crystal	space group	case	theory	remark	average DOS within approximately ±0.4 eV of the Fermi level [states/eV per atom]
rhombohedral HfTi3N4	R-3m, rhombohedral	neutral N monovacancy (VN) (next to 6 Ti), 32-atom cell	PBEsol	-	0.390
monoclinic AgAl5	C2/m, monoclinic	Sn atom occupying an Al lattice site (SnAl) (next to 2 Ag and 10 Al), 1 in 30	r2SCAN	-	0.342
C16 Zr2Fe	-	Mn atom occupying a Fe lattice site (MnFe), 1 in 8	PBEsol	-	1.115
rhombohedral TaVC2	R-3m, rhombohedral	Mo atom occupying a Ta lattice site (Mo_Ta), 1 in 7	PBEsol	-	0.416
trigonal SrCu2As2	P-3m1, trigonal	S atom occupying an As lattice site (SAs), 25% S	LDA	-	0.490
hexagonal Ti5Ga4	P63/mcm, hexagonal	-	WC	-	1.050
HfTeS2	-	Cl atom occupying a Te lattice site (ClTe) in a sheet, 12.5% Cl	PBEsol	-	0.148
monoclinic PtSSe	C2/m, monoclinic	Sb atom occupying a Pt lattice site (SbPt) (next to 2 S and 4 Se), 25% Sb	r²SCAN+rVV10	doubtful	0.288
rhombohedral TiHfCN	R3m, rhombohedral	neutral C monovacancy (VC), 28-atom cell	r2SCAN	-	0.301
trigonal Ga3Al3N5P	P3m1, trigonal	neutral N monovacancy (VN) (site 5 of 5), 36-atom cell	LDA	-	0.161
cubic InC	Fm-3m, cubic	neutral C monovacancy (VC), 32-atom cell	PBEsol	-	0.483
hexagonal SrPtAs	P63/mmc, hexagonal	(11-20) face, 4.3 Å film	PBE	doubtful	0.594
tetragonal CuO	P42/mmc, tetragonal	-	PBE+U	-	0.515
AgInTe2	R3m	neutral In vacancy, 28-atom cell	r2SCAN	-	0.341
MnP-type PdGe	Pnma, orthorhombic	(0 1 0) face, 7.1 Å film	PBEsol	-	0.435
MoAl5	P6322	-	LDA	-	0.194